First-principles data

Task: estimate the r2SCAN+U result for CuVF8 (P-1).
Answer: theoretical band gap Eg 1.91 eV

Task: estimate the DD-r2SCANH with spin-orbit coupling result for NaTa(BO3)2 (R-3, rhombohedral).
Answer: theoretical band gap Eg 7.37 eV

Q: What does HSE06 hybrid DFT give for Zn2GeTe4 (I-42m, tetragonal)?
A: The theoretical band gap Eg is 1.12 eV.

Task: estimate the DFT (PBE) result for Lu2MgO4 (Fd-3m).
Answer: theoretical band gap Eg 3.52 eV

Task: estimate the DFT (PBE) result for NaYTe2 (Fd-3m, cubic).
Answer: theoretical band gap Eg 1.18 eV

Task: estimate the HSE06 hybrid DFT result for lanthanum borate (Pm-3m, cubic).
Answer: theoretical band gap Eg 3.32 eV

Q: What does PBE0 give for potassium vanadium trifluoride (R-3m, rhombohedral)?
A: The theoretical band gap Eg is 4.16 eV.

Task: estimate the r2SCAN meta-GGA result for Ca5MgSn3 (Imm2, orthorhombic).
Answer: theoretical band gap Eg 0.87 eV

Task: estimate the HSE06 hybrid DFT result for CsSr2Br4Cl (I4/mcm).
Answer: theoretical band gap Eg 5.96 eV

Q: What does HSE06 hybrid DFT give for Li2PtI6 (R-3, rhombohedral)?
A: The theoretical band gap Eg is 1.67 eV.

Task: estimate the HSE06 hybrid DFT result for Sc2UHfN4 (I4/mmm, tetragonal).
Answer: theoretical band gap Eg 0.00 eV

Task: estimate the GW (G0W0 from r2SCAN) result for BaSrO2 (P4/nmm).
Answer: theoretical band gap Eg 3.98 eV

Task: estimate the r2SCAN meta-GGA result for Hf2ReB6 (P6/mmm, hexagonal).
Answer: theoretical band gap Eg 0.00 eV

Task: estimate the DFT (PBE) result for Ti6GaPb (P-6m2, hexagonal).
Answer: theoretical band gap Eg 0.00 eV

Q: What does r2SCAN meta-GGA give for RbLaEuF6 (P3, trigonal)?
A: The theoretical band gap Eg is 0.71 eV.

Q: What does HSE06 hybrid DFT give for TlFe4S4 (I4/mmm, tetragonal)?
A: The theoretical band gap Eg is 0.00 eV.

Task: estimate the HSE06 hybrid DFT result for LiHfI4 (P-1, triclinic).
Answer: theoretical band gap Eg 1.11 eV

Task: estimate the HSE06 hybrid DFT result for PBr5 (P63/mmc).
Answer: theoretical band gap Eg 1.13 eV

Task: estimate the DFT (PBE) result for LaPt2CuGe (P4/nmm).
Answer: theoretical band gap Eg 0.00 eV

Task: estimate the GW (G0W0 from HSE06) result for Cs3ZnP2H (Cm, monoclinic) (start: HSE06).
Answer: theoretical band gap Eg 2.68 eV

Q: What does r2SCAN meta-GGA give for KLi2Fe6Ge4 (P6/mmm, hexagonal)?
A: The theoretical band gap Eg is 0.00 eV.

Task: estimate the HSE06 hybrid DFT result for K4HfSe4 (P-43m).
Answer: theoretical band gap Eg 2.92 eV

Q: What does HSE06 hybrid DFT give for potassium fluoroformate (P-42_1m, tetragonal)?
A: The theoretical band gap Eg is 7.65 eV.

Q: What does an optimally tuned hybrid with spin-orbit coupling give for cesium hexafluorohafnate (Fm-3m, cubic)?
A: The theoretical band gap Eg is 12.56 eV.